With HSE06, we obtain for Bi2 O6 Pb1 Zr1 (#146) (R3 ordering, 100% unlike pairs) a computed E_g of 3.12 eV.